DFT results

Task: estimate the SOGGA result for the hexagonal Sc3Zn4Si2 (10-10) surface (space group P-62m, hexagonal) (11.1 Å film) (remark: doubtful: it includes the strain energy of another functional's geometry).
Answer: surface energy 1.8 J/m²

Q: What does hybrid DFT (HSE06) give for Ge_Zn in orthorhombic copper zinc silicon selenide (space group Pmn2_1, orthorhombic) (1 in 4)?
A: The theoretical widest gap near the Fermi level is 1.689 eV and the theoretical gap between filled and empty levels is 1.689 eV.
Measurements on undoped Cu2ZnSiSe4 (orthorhombic, wurtzite-derived, Pmn21) find a band gap of 2.2 eV.

Task: estimate the WC result for the (100) surface of Rb3AuI2 (space group I4/mmm) (5.1 Å film).
Answer: ionization potential 4.9 eV

Q: What does HSE12 give for the orthorhombic BaTeI (010) surface (space group Immm, orthorhombic) (13.0 Å film)?
A: The theoretical smallest direct gap is 2.499 eV.

Task: estimate the DFT-PBEsol result for DyCo2Si2 (space group I4/mmm).
Answer: density of states within about 0.2 eV of the Fermi level 1.446 states/eV per atom, spin polarisation near the Fermi level -59.46 % and largest spin moment on one atom 4.787 μB

Task: estimate the BEEF-vdW result for the tetragonal MoPt (101) surface (space group P4/mmm, tetragonal) (6.8 Å film).
Answer: density of states within about 0.2 eV of the Fermi level 1.266 states/eV per atom

Q: What does DFT (LDA) give for Va_Se (q = 0) (site 1 of 4) in monoclinic In5Ga3Te4Se4 (space group Cm, monoclinic) (48-atom cell)?
A: The theoretical widest gap near the Fermi level is 0.354 eV and the theoretical gap between filled and empty levels is 0.354 eV.

Task: estimate the PBEsol+D3 result for Bi_Te in tetragonal beryllium telluride (space group P4_2/mnm, tetragonal) (1 in 16).
Answer: theoretical widest gap near the Fermi level 1.470 eV and theoretical gap between filled and empty levels 0.000 eV
Measurements on undoped BeTe (zinc blende, F-43m) find a band gap of 2.8 eV (300 K, indirect, optical reflection).